Computed values

We ran DD-RSH-CAM on Mg_{As} in As2Se3 [C2/m] (at the 4i position with 6 Se nearest neighbours at 2.68 Å on average) and found that its shortest Mg–Se separation, defect charge -1 is 2.66 angstrom and its Mg displacement from the ideal lattice site, charge state -1 is 0.11 angstrom.